## Ga₂Se₃ monolayer in the α-In₂Se₃ structural family, at +2% biaxial strain, in a form with both metals fourfold, on the polar form's lattice
DFT (PBEsol) results
remark: not checked against measurements
ΔE relative to the polar phase: 52.40 meV per 5-atom cell

## an α-In2Se3-type monolayer of Al2Se2Te (Se-Al-Se-Al-Te from the bottom), the polar form is the one with its fourfold metal below, in a form with the polarity reversed, on its own relaxed lattice
DFT (r2SCAN) results
remark: not checked against measurements
ΔE relative to the polar phase: 79.86 meV per 5-atom cell

## GaInSe₂Te in a single α-In₂Se₃-type layer with bottom-up stacking Se, Ga, Te, In, Se, reversed form (fourfold metal above) on the polar form's lattice, polar form being the one with its fourfold metal below
DFT (r2SCAN) results
remark: not checked against measurements; the gap closes away from the polar form, so it's sensitive to the k-mesh
ΔE relative to the polar phase: 296.40 meV per 5-atom cell

## α-In₂Se₃-type Ga₂SSe₂ QL, atomic order Se-Ga-S-Ga-Se (bottom first), in a form that is polar, but stacked as AbBaC, on its own relaxed lattice
r²SCAN+rVV10 results
remark: not checked against measurements
ΔE relative to the polar phase: 12.16 meV per 5-atom cell

## an α-In2Se3-type monolayer of Ga2Te3, lowest form kept from a search in a 2×2 cell, on the polar form's lattice, space group P1
r²SCAN+rVV10 results
remark: not checked against measurements; the gap closes away from the polar form, so it's sensitive to the k-mesh; the polar form is unstable; only roughly relaxed, and may have returned to the polar or another known form
ΔE relative to the polar phase: -184.00 meV per 5-atom cell

## an α-In2Se3-type monolayer of AlInS2Se (S-Al-Se-In-S from the bottom), the polar form is the one with its fourfold metal below, in a form with sixfold metals and the middle anion centred (AbCaB), on the polar form's lattice
r²SCAN+rVV10 results
remark: not checked against measurements
ΔE relative to the polar phase: 161.46 meV per 5-atom cell

## α-In₂Se₃-type Ga₂SeTe₂ QL, atomic order Te-Ga-Se-Ga-Te (bottom first), in a form that is polar, but stacked as AbBaC, on the polar form's lattice
DFT (PBEsol) results
remark: not checked against measurements; the gap closes away from the polar form, so it's sensitive to the k-mesh
ΔE relative to the polar phase: 23.95 meV per 5-atom cell